We ran RPBE ΔSCF on r2SCAN+rVV10 geometries on a C atom (in C8H8O2Ru; bonded to H, 2 C and Ru; one of 4 alike) of reacted tricarbonyl(1,3-cyclohexadiene)ruthenium (split into C8H8O2Ru (on Cu) and CO (on Cu)) on clean (111) surface of copper (coverage 1.14 × 10¹⁴ cm⁻²) (remark: not checked against measurements; other products may be lower) and found that its core-level C 1s binding-energy shift (relative to C bonded to H, 2 C and Ru in gaseous Ru(chd)(CO)3, a mean over 4 such atoms, after adding the adsorbate-free surface's work function) is -1.87 eV.
When platinum diffusion by exchange with a vacancy in molybdenum mononitride (MoN) in Pnma (on the Mo site, paired with a V_Mo, axes b < c < a, rich limits from the pure elements or spontaneous vacancy formation, competing phases ignored) is calculated with RPBE on r2SCAN geometries (remark: the same calculation in r2SCAN missed its lab check; the perfect host can distort, which makes this less sure; a structure wasn't relaxed in its final electronic state; diffusion in real samples may be far faster), the Q with thermal equilibrium vacancies (Mo-rich limit) is 2.55 eV and the Q with thermal equilibrium vacancies (N-rich limit) is 2.11 eV.